Simulation summary

According to HSE06 on r2SCAN geometries, a Zn atom (bonded to 4 O; 3.81 Å from the defect) at an O vacancy (charge +2; the missing O was bonded to 1 Ga and 2 Zn; nearest metals Zn at 2.0 Å, Zn at 2.0 Å, Ga at 2.6 Å, Ga at 2.9 Å and In at 3.7 Å) in amorphous InGaZnO4 (remark: such values missed their lab check; a learned potential made the glass; includes a lasting rearrangement of the glass) has a C_Q (e²qQ/h) of ⁶⁷Zn of -27.0 MHz.
At the r2SCAN level, a Zn atom (bonded to 4 O; 3.22 Å from the defect) at an O vacancy holding two H (charge 0; as two H on metals; the missing O was bonded to 4 In; nearest metals In at 2.3 Å, In at 2.6 Å, In at 2.6 Å, In at 2.8 Å and Zn at 3.0 Å) in non-crystalline In-Zn oxide of metal composition In:Zn = 1:2 (remark: such values missed their lab check; a learned potential made the glass) shows a C_Q (e²qQ/h) of ⁶⁷Zn of 42.4 MHz and an electric field gradient asymmetry parameter of 0.77.
At the HSE06 on r2SCAN geometries level, a Zn atom (bonded to 4 O; to 5 O without the defect; 3.16 Å from the defect) at an O vacancy holding one H (charge +1; as H on metal; the missing O was bonded to 1 In and 2 Ga; nearest metals Ga at 1.9 Å, In at 2.0 Å, Ga at 2.9 Å, In at 3.1 Å and Zn at 3.3 Å) in amorphous In-Ga-Zn oxide (In:Ga:Zn = 1:2:1) (remark: such values missed their lab check; a learned potential made the glass; includes a lasting rearrangement of the glass) shows a C_Q (e²qQ/h) of ⁶⁷Zn of 35.5 MHz.
According to r2SCAN, a Zn atom (bonded to 4 O; 3.30 Å from the defect) at an O vacancy (charge +2; the missing O was bonded to 1 In and 3 Zn; nearest metals Zn at 2.2 Å, Zn at 2.6 Å, In at 2.7 Å, Zn at 2.7 Å and Zn at 3.3 Å) in amorphous InGaZnO_x (In/Ga/Zn molar ratio 3/1/1) (remark: such values missed their lab check; a learned potential made the glass) has a C_Q (e²qQ/h) of ⁶⁷Zn of -16.1 MHz and an electric field gradient asymmetry parameter of 0.13.